First-principles data

At the r²SCAN+rVV10//rev-vdW-DF2 level, CH3NCH2 on the Al-terminated (10-11) surface of Ni2Al3 (remark: the same calculation in rev-vdW-DF2 missed its lab check on binding energies) shows a ΔG_ads (harmonic approximation, 200 °C, 10 Pa) of -1.31 eV, a ΔG_ads (harmonic approximation, 300 °C, 10 Pa) of -1.03 eV and a ΔG_ads (harmonic approximation, 400 °C, 10 Pa) of -0.76 eV. According to RPBE//r²SCAN+rVV10, the etch step *Ta + *OH + HF(g) + H2O(g) → *Ta-F + H2O(g) + H2O(g) (HF turning OH into H2O, with H2O as the proton's relay) on amorphous Ta2O5 with a surface OH concentration of 4.7 × 10¹⁴ cm⁻² (at a site with one Ta that starts bonded to O at 1.88, O at 1.89, O at 1.90, O at 1.91 and O at 2.05 Å, 1.27 nm² cell) (remark: not checked against measurements; one patch of a glass that a learned potential made; the surface is metastable, as it has a lower form) has an E(slab with both reactants co-adsorbed) − E(slab) − ΣE(isolated molecules) of -0.85 eV, an energy of the separated products relative to the separated reactants of -0.50 eV, a net energy change from separated reactants to separated products at the best site located of -0.61 eV and a reaction energy before product desorption (relative to isolated reactants) of -1.20 eV. At the r²SCAN on r²SCAN+rVV10 geometries level, an F atom (bonded to Ge of the surface) of reacted NF3 (split into F2N (on Ge) and F (on Ge)) on Ge(100)-(2×1), with one OH and one H on each dimer, and every OH on the same side of the row (coverage 0.78 per nm²) (remark: other products may be lower) shows a Bader charge on F in the ground state of -0.71 e, a Q_Bader of F (final state, incl. core-hole charge) of 0.01 e and a change in adsorbate Bader electron population from the ground state to the core-hole state (overestimates electron transfer) of 0.30. At the r²SCAN + defect scattering theory level, P on Al's site near Al on Ru's site in RuAl (Pm-3m) (remark: not checked against measurements) shows a dilute-limit defect resistivity per at.% of 9.43 μΩ cm per at.%. According to r2SCAN meta-GGA, a Ga atom (bonded to 5 O; to 4 O without the defect; 3.96 Å from the defect) at interstitial H (charge -1; as H on metal; nearest metals Ga at 1.6 Å, Zn at 2.4 Å, Ga at 2.8 Å, Zn at 2.9 Å and Ga at 3.0 Å) in amorphous In-Ga-Zn-O (In:Ga:Zn = 1:4:1) (remark: not checked against measurements; a learned potential made the glass; usually not the lowest form at this charge; without the cell's charged background, about 0.2 eV higher per unit of positive charge; with the core hole its sign may differ) has an initial-state Ga 1s binding energy relative to the average for gallium in the defect-free film of 0.16 eV and a Ga 1s binding energy shift in the initial-state approximation, relative to the same atom without the defect of -0.38 eV. At the HSE06-D3//r²SCAN+rVV10 level, OH adsorbed on (2×2)-reconstructed GaAs(100) ending in As-S pairs (coverage 0.78 per nm², intact) (remark: not checked against measurements; the program warned about an electronic state; a self-trapped state could be lower; the gap nearly closes, so it's sensitive to the cell and method; a bond of the surface opens) shows an adsorption energy (negative if bound) of -1.81 eV. At the optB88-vdW//rev-vdW-DF2 level, the elementary step *N2H4 → 2 *NH2 on Mo(321) in the presence of 9.0 preadsorbed CO species per nm² (1.11 nm² cell) (remark: the same calculation in rev-vdW-DF2 missed its lab check on clean surfaces' barriers; the layer rearranges into a lower form than its reference; the layer has a lower arrangement that the search missed; counts from the reactant's rearranged layer; the search may have missed a lower arrangement of the layer) shows a forward activation barrier from the adsorbed reactant of 0.39 eV. According to r2SCAN meta-GGA, an In atom (bonded to 5 O; 2.36 Å from the defect) at an O vacancy (charge +2; the missing O was bonded to 2 In and 2 Zn; nearest metals Zn at 1.8 Å, Zn at 2.0 Å, In at 2.4 Å, In at 2.4 Å and Ga at 3.1 Å) in amorphous In-Ga-Zn oxide (In:Ga:Zn = 5:1:3) (remark: such values missed their lab check, which had only other elements; a learned potential made the glass; includes a lasting rearrangement of the glass) has a ¹¹⁵In quadrupolar coupling constant C_Q of 263 MHz and a quadrupolar asymmetry parameter η_Q of 0.20. At the HSE06 (relaxed in HSE06) level, H at an interstitial site in amorphous In-Ta oxide (In:Ta = 5:1 at. ratio) (remark: a learned potential made the glass; probably too shallow; leaves out levels buried in the valence band) shows a standard deviation over sites of the occupied Kohn-Sham level of H, charge -1 of 0.21 eV. At the r2SCAN meta-GGA level, an O atom (bonded to 3 Ga; 3.12 Å from the defect) at an O vacancy (charge 0; the missing O was bonded to 3 Ga; nearest metals Ga at 1.4 Å, Ga at 1.8 Å, Ga at 2.2 Å, Ga at 3.4 Å and Ga at 3.4 Å) in indium gallium oxide (amorphous, 1 In per 5 Ga) (remark: such values missed their lab check; a learned potential made the glass) shows a C_Q(¹⁷O) of 4.86 MHz and a quadrupolar asymmetry parameter η_Q of 0.35. According to TASK on r²SCAN geometries, Be-doped SiGe (F-43m, 7.3×10²⁰ cm⁻³, 3.12% of Si sites substituted) (ordered alloy, periodic array of neutral dopants, at the undoped r2SCAN lattice, no spin-orbit coupling) (remark: not checked against measurements) has a distance of E_F below the VB edge of 0.469 eV and a depth of the Fermi level below the CBM of 1.480 eV. At the transition-state theory on RPBE with r²SCAN+rVV10's prefactor level, a single Cr adatom at a square-microfacet (A-type) step on the Ir(111) surface (remark: the same calculation in r2SCAN+rVV10 missed its lab check on barriers; the prefactor is assumed, and may be tenfold off) shows a step-edge exchange rate per path for adatom descent at 25 °C of 1.0 s⁻¹, a step-edge exchange rate per path for adatom descent at 100 °C of 310 s⁻¹, a step-edge exchange rate per path for adatom descent at 250 °C of 210000 s⁻¹ and a step-edge exchange rate per path for adatom descent at 400 °C of 8e+06 s⁻¹. At the r2SCAN meta-GGA level, an O atom (bonded to 1 Ga and 2 Zn; 3.97 Å from the defect) at interstitial H (charge -1; as a hydroxyl; nearest metals Zn at 2.4 Å, Zn at 2.5 Å, Zn at 2.5 Å, Ga at 2.5 Å and Zn at 2.9 Å) in amorphous In-Ga-Zn oxide (In:Ga:Zn = 1:1:2) (remark: such values missed their lab check; a learned potential made the glass; it may ionize in a larger cell; metals trap two of the electrons, and in HSE06 such forms are almost never as stable as charge +1; the sign means little, as η is near 1) shows a C_Q(¹⁷O) of 3.34 MHz and a quadrupolar asymmetry parameter η_Q of 0.90. According to r²SCAN + harmonic transition-state theory, N-vacancy defect near the interface between Al2SiO5 and GaN(0001) (4.1 Å into the GaN from interface 1, the Ga face, (0001), of GaN against Al2SiO5, total charge +2, reaction: H in the N vacancy → the vacancy + H on a nearby anion) (remark: one path at one site in one model; only H's modes are counted; no tunnelling; not checked against measurements) has a k_H/k_D for the forward reaction at 125 °C of 1.2, a k_H/k_D for the forward reaction at 400 °C of 1.3, a reverse H/D kinetic isotope effect at 125 °C of 4.0 and a reverse H/D kinetic isotope effect at 400 °C of 2.4. At the r2SCAN meta-GGA level, an O atom (bonded to 5 In; 2.93 Å from the defect) at an O vacancy with one H 2.1 Å away (charge -1; as H on metal; the missing O was bonded to 3 In; the metals nearest to the vacant site are In at 1.6 Å, In at 1.8 Å, In at 2.1 Å, In at 3.6 Å and In at 3.8 Å) in amorphous-phase In2O3 (remark: not checked against measurements; a learned potential made the glass; it may ionize in a larger cell; metals trap two of the electrons, and in HSE06 such forms are almost never as stable as charge +1; without the cell's charged background, about 0.2 eV higher per unit of positive charge; with the core hole its sign may differ) shows an initial-state O 1s binding energy relative to the average for oxygen in the defect-free film of 0.23 eV and an O 1s binding energy shift in the initial-state approximation, relative to the same atom without the defect of -0.04 eV. According to RPBE//r²SCAN+rVV10, the reaction Ge-O-H* + Sn(NMe2)4 → Ge-O-Sn(NMe2)3* + HNMe2 (next cycle's ligand exchange; following O-H* + GeCl4 → O-GeCl3* + HCl and then O-GeCl3* + H2O → O-GeCl2(OH)* + HCl and then O-GeCl2(OH)* + H2O → O-GeCl(OH)2* + HCl and then O-GeCl(OH)2* + H2O → O-Ge(OH)3* + HCl; the grafted Ge is bonded to one O of the surface) on α-cristobalite SiO2(101) slab with 4.9 single Si–OH groups per square nanometer of surface (1.63 nm² cell) (remark: r2SCAN+rVV10 missed its lab check on barriers; a lower path may exist) has a ΔE‡ relative to the adsorbed reactants of 0.47 eV, a barrier height measured from the separated reactants of 0.50 eV, a reverse barrier height measured from the adsorbed product state of 0.63 eV and an overall E_a (max. rise from any state to a later state, incl. desorption) of 0.50 eV. At the PW6B95-D3(BJ)//ωB97X-D3(BJ) level, the gas-phase ligand exchange MoO2Br2 + Ga(CH3)3 → MoO2(CH3)Br + Ga(CH3)2Br (remark: not checked against measurements) shows an enthalpy change of the reaction at 298 K of -33.2 kJ mol⁻¹. According to r²SCAN with HSE06 band edges, Ta on Si's site in ZrSiO4 (I41/amd) (remark: such peaks were too low in GaN; this method missed its lab check on levels) has a peak emission energy E_em for hole capture at charge 0 (if radiative) of 3.95 eV. At the r²SCAN+rVV10 level, the reaction Ga(C2H5)2* → GaH(C2H5)* + C2H4(g) (β-hydride elimination; the group's β H atom goes to the Ga atom that bore the alkyl) at the two atoms of one dimer (Ge-Ga(C2H5)2 and Ge-H) on otherwise H-covered Si(001)-2×1, with its top layer of Ge (2.36 nm² cell) (remark: its k-points omit Γ, so the gap may be too wide) shows an ε_HOMO of the starting slab relative to the vacuum level of -5.09 eV, a slab LUMO energy relative to vacuum before the reaction step of -3.07 eV and a position of the slab's highest filled level on the vacuum scale following the reaction and release of any volatile product of -5.18 eV. According to r²SCAN-D4//rev-vdW-DF2, solid La(C9H19N2)(C5Me5)2 (C9H19N2 has SMILES CCC(=NC(C)C)[N-]C(C)C) (molecular crystal, space group P21/c, 4 formula units per primitive cell, hypothetical packing copied from the Y analogue) (remark: the same calculation in rev-vdW-DF2 missed its lab check on differences between like compounds) has a sublimation energy at 0 K without ZPE of 130.8 kJ mol⁻¹, an estimated sublimation enthalpy ΔH_sub at 298 K (static ΔE_sub − 2RT) of 125.8 kJ mol⁻¹ and a ΔE_disp (D4 part of the static sublimation energy) of 93.9 kJ mol⁻¹. According to r²SCAN+rVV10 on rescaled r²SCAN geometries, interstitial He in Pd (Fm-3m) (under 1 bar of He, if no compound forms) (remark: not checked against measurements; run without spin, though r2SCAN would give the crystal moments) has a common logarithm of the equilibrium He-to-host atom ratio in solid solution at 100 °C of -56.6, a common logarithm of the equilibrium He-to-host atom ratio in solid solution at 400 °C of -33.6 and a common logarithm of the equilibrium He-to-host atom ratio in solid solution at 800 °C of -22.7. According to PBEsol ΔSCF on r²SCAN+rVV10 geometries, a C atom (in CH3; bonded to 3 H, and to 3 Cu of the surface) of the adsorbed product of the step AlMe2(OiPr) → AlMe(OiPr)* + Me* on bare Cu(111) (coverage 1.14 per nm²) (remark: not checked against measurements; the product may have lower forms) has a C 1s CLS (reference: C bonded to 3 H and Al in gas-phase Al(CH3)2(OiPr), work function φ of the adsorbate-free surface added) of -0.94 eV. According to DD-PBE0 on HSE06 geometries, a complex of Ga-site Zn and Ga-site Li in GaN (charge -1, spin 1, about Cs symmetry, nucleus: Zn with 4 N at 2.00 to 2.03 Å, part of the defect, 3.29 Å from the atom with the most spin) (remark: the isotropic part lacks core polarization) has a ⁶⁷Zn isotropic hyperfine interaction A_iso of -12.3 MHz and an axial hyperfine parameter b(⁶⁷Zn) (where A∥ = a + 2b) of -1.92 MHz. At the PW6B95-D3(BJ)//ωB97X-D3(BJ) level, the oxidative addition of HF to Rh(C2H4)2(acac) in the gas phase, giving RhH(C2H4)2(acac)F (acac: acetylacetonate) (remark: the same calculation in ωB97M-V missed its lab check on activation energies) shows an activation enthalpy ΔH‡ at 298 K for the singlet pathway from isolated reactants of 159.1 kJ mol⁻¹.